DFT results

TPSS gives WSi$_{2}$ (tungsten disilicide) (Fm$\bar{3}$m, cubic) (remark: doubtful: it includes the strain energy of another functional's geometry) a ΔE relative to the MoSi$_{2}$-type structure of 973.4 meV/atom.